Task: estimate the r2SCAN+U result for BaCoV2O8 (P-3) (evaluated at temperature T = 600 K).
Answer: third- to second-order force ratio F3/F2 in percent at classical thermal displacements 22, percent 4-phonon contribution to τ⁻¹ of heat-carrying phonons 14 and percentage of lattice thermal conductivity from wave-like tunnelling 30

Q: What does DFT (r2SCAN) give for Ba2Mg2B2TeO10 (Cmce) (evaluated at temperature T = 600 K)?
A: The third- to second-order force ratio F3/F2 in percent at classical thermal displacements is 20, the percent 4-phonon contribution to τ⁻¹ of heat-carrying phonons is 29 and the percentage of lattice thermal conductivity from wave-like tunnelling is 32.

Task: estimate the r2SCAN+rVV10 result for GaAsSeS3 (P1) (evaluated at temperature T = 300 K).
Answer: third- to second-order force ratio F3/F2 in percent at classical thermal displacements 17, percent 4-phonon contribution to τ⁻¹ of heat-carrying phonons 13 and percentage of lattice thermal conductivity from wave-like tunnelling 1

Task: estimate the DFT (r2SCAN) result for Ca2LaNbO6 (Pc) (evaluated at temperature T = 300 K).
Answer: third- to second-order force ratio F3/F2 in percent at classical thermal displacements 15, percent 4-phonon contribution to τ⁻¹ of heat-carrying phonons 19 and percentage of lattice thermal conductivity from wave-like tunnelling 40

Q: What does r2SCAN+rVV10 give for Fe2SeS (P4mm) (at 300 K)?
A: The third- to second-order force ratio F3/F2 in percent at classical thermal displacements is 21, the percent 4-phonon contribution to τ⁻¹ of heat-carrying phonons is 32 and the percentage of lattice thermal conductivity from wave-like tunnelling is 1.

Task: estimate the DFT (r2SCAN) result for FrY3F10 (Fm-3m) (evaluated at temperature T = 300 K).
Answer: third- to second-order force ratio F3/F2 in percent at classical thermal displacements 18, percent 4-phonon contribution to τ⁻¹ of heat-carrying phonons 6 and percentage of lattice thermal conductivity from wave-like tunnelling 13

Q: What does DFT (r2SCAN) give for CuCr5Se8 (F-43m) (evaluated at temperature T = 300 K)?
A: The third- to second-order force ratio F3/F2 in percent at classical thermal displacements is 20, the percent 4-phonon contribution to τ⁻¹ of heat-carrying phonons is 6 and the percentage of lattice thermal conductivity from wave-like tunnelling is 4.

Task: estimate the DFT (r2SCAN) result for C-type dipraseodymium trioxide (evaluated at temperature T = 600 K).
Answer: third- to second-order force ratio F3/F2 in percent at classical thermal displacements 22, percent 4-phonon contribution to τ⁻¹ of heat-carrying phonons 6 and percentage of lattice thermal conductivity from wave-like tunnelling 17

Task: estimate the r2SCAN+U result for LaNiO2 (P4/mmm) (at 600 K).
Answer: third- to second-order force ratio F3/F2 in percent at classical thermal displacements 26, percent 4-phonon contribution to τ⁻¹ of heat-carrying phonons 17 and percentage of lattice thermal conductivity from wave-like tunnelling 11

Q: What does r2SCAN+rVV10 give for CsAs4O6I (P6/mmm) (evaluated at temperature T = 600 K)?
A: The third- to second-order force ratio F3/F2 in percent at classical thermal displacements is 21, the percent 4-phonon contribution to τ⁻¹ of heat-carrying phonons is 19 and the percentage of lattice thermal conductivity from wave-like tunnelling is 10.

Task: estimate the DFT (r2SCAN) result for EuSnF7 (P21) (evaluated at temperature T = 300 K).
Answer: third- to second-order force ratio F3/F2 in percent at classical thermal displacements 19, percent 4-phonon contribution to τ⁻¹ of heat-carrying phonons 34 and percentage of lattice thermal conductivity from wave-like tunnelling 51

Q: What does DFT (r2SCAN) give for CaSiN2 (Pbca) (at 300 K)?
A: The third- to second-order force ratio F3/F2 in percent at classical thermal displacements is 13, the percent 4-phonon contribution to τ⁻¹ of heat-carrying phonons is 9 and the percentage of lattice thermal conductivity from wave-like tunnelling is 32.